Within r2SCAN+rVV10, a free-standing (111) slab of polar orthorhombic (Pca21) Hf₀.₅Zr₀.₅O₂ with 6 cation layers (polar axis c, Hf and Zr in alternate planes, with 1 × (OH⁻ added on the positive face and H⁺ added on the negative face), doped with 2 Gd for Hf and 1 O vacancy per 45 Å² cell, dopants in the middle layers) (remark: not checked against measurements; the doped film is only metastable) is found to have an average effective coordination number of Gd of 7.7, a mean Gd–ligand bond length of 2.353 Å, an average Bader charge of Gd of 2.13 e, a minimum distance between gadolinium atoms of 3.66 Å, a minimum Gd–oxygen vacancy separation of 3.46 Å and an average change in bond vectors far from the dopants of 0.11 Å.